Calculations on Sr4Bi2O [P4/nmm] with SCAN yield a calculated direct gap Eg^dir of 0.78 eV.
Calculations on Ag15ZnGeP15N32 [I-4] with r2SCANh yield a net magnetic moment μ of 0.00 μ_B/atom.